- cubic LaY3O6 (Ia-3, cubic), electrons: HSE06 + SOC Seebeck coefficient at 900 K (doping 1e+18 per cm³) -597 μV/K, Seebeck coefficient at 900 K (doping 1e+19 per cm³) -401 μV/K, Seebeck coefficient at 900 K (doping 1e+20 per cm³) -219 μV/K, Seebeck coefficient at 900 K (doping 1e+21 per cm³) -96 μV/K
- hexagonal BaTl2 (P63/mmc, hexagonal), electrons: HSE06 + SOC Seebeck coefficient at 900 K (doping 1e+18 per cm³) -37 μV/K, Seebeck coefficient at 900 K (doping 1e+19 per cm³) -39 μV/K, Seebeck coefficient at 900 K (doping 1e+20 per cm³) -50 μV/K, Seebeck coefficient at 900 K (doping 1e+21 per cm³) -83 μV/K
- hexagonal PbTe (P63/mmc, hexagonal), holes: r2SCAN + SOC (remark: The undoped crystal's own electrons and holes change the coefficient by 10 μV/K or more up to 10²⁰ per cm³ at 300 K, up to 10²¹ at 600 K and up to 10²¹ at 900 K, and the second set's often at heavier doping and lower temperature too. Those values hang on the overlap, and on giving electrons and holes the same relaxation time. r2SCAN can close a real gap. HSE06 gives these bands no gap) Seebeck coefficient at 900 K (doping 1e+18 per cm³) 2 μV/K, Seebeck coefficient at 900 K (doping 1e+19 per cm³) 7 μV/K, Seebeck coefficient at 900 K (doping 1e+20 per cm³) 53 μV/K, Seebeck coefficient at 900 K (doping 1e+21 per cm³) 141 μV/K
- alpha-NaVO3, holes: r2SCAN + SOC (remark: The holes are so heavy that they may hop rather than move in bands, which the calculation assumes) Seebeck coefficient at 900 K (doping 1e+18 per cm³) 857 μV/K, Seebeck coefficient at 900 K (doping 1e+19 per cm³) 658 μV/K, Seebeck coefficient at 900 K (doping 1e+20 per cm³) 460 μV/K, Seebeck coefficient at 900 K (doping 1e+21 per cm³) 263 μV/K
- AgRhS2 (P21/m), electrons: HSE06 + SOC Seebeck coefficient at 900 K (doping 1e+18 per cm³) -657 μV/K, Seebeck coefficient at 900 K (doping 1e+19 per cm³) -460 μV/K, Seebeck coefficient at 900 K (doping 1e+20 per cm³) -266 μV/K, Seebeck coefficient at 900 K (doping 1e+21 per cm³) -108 μV/K
- orthorhombic Ba2BiInSe5 (Cmc21, orthorhombic), holes: r2SCAN + SOC Seebeck coefficient at 900 K (doping 1e+18 per cm³) 676 μV/K, Seebeck coefficient at 900 K (doping 1e+19 per cm³) 482 μV/K, Seebeck coefficient at 900 K (doping 1e+20 per cm³) 285 μV/K, Seebeck coefficient at 900 K (doping 1e+21 per cm³) 101 μV/K
- NbO2 (C2/m), holes: r2SCAN + SOC (remark: The undoped crystal's own electrons and holes change the coefficient by 10 μV/K or more up to 10²¹ per cm³ at 300 K, up to 10²¹ at 600 K and up to 10²¹ at 900 K, and the second set's often at heavier doping and lower temperature too. Those values, of which some even have their sign reversed, hang on the overlap, and on giving electrons and holes the same relaxation time. r2SCAN can close a real gap. HSE06 gives these bands a gap of 0.33 eV) Seebeck coefficient at 900 K (doping 1e+18 per cm³) -45 μV/K, Seebeck coefficient at 900 K (doping 1e+19 per cm³) -45 μV/K, Seebeck coefficient at 900 K (doping 1e+20 per cm³) -41 μV/K, Seebeck coefficient at 900 K (doping 1e+21 per cm³) 0 μV/K
- monoclinic Ba2SrCaSe4 (P2/m, monoclinic), holes: HSE06 + SOC Seebeck coefficient at 900 K (doping 1e+18 per cm³) 665 μV/K, Seebeck coefficient at 900 K (doping 1e+19 per cm³) 467 μV/K, Seebeck coefficient at 900 K (doping 1e+20 per cm³) 275 μV/K, Seebeck coefficient at 900 K (doping 1e+21 per cm³) 118 μV/K